Calculated properties

Task: estimate the DFT (r2SCAN) result for a zinc divacancy (Vac$_{Zn}$–Vac$_{Zn}$) in zinc oxide (remark: the host may rearrange around v_Zn–v_Zn(-1)).
Answer: metastable ε(-/2-) − E$_v$ 0.48 eV